Computed values

compound  symmetry  case  functional  formation energy E<sub>f</sub> [eV]
monoclinic ordered Ge<sub>0.5</sub>Si<sub>0.5</sub>O<sub>2</sub>  P2<sub>1</sub>  V<sub>O</sub><sup>×</sup> defect (site 3 of 4), 24 atoms per supercell, pure elements as reference  MACE-MPA-0 (machine-learned potential)  5.7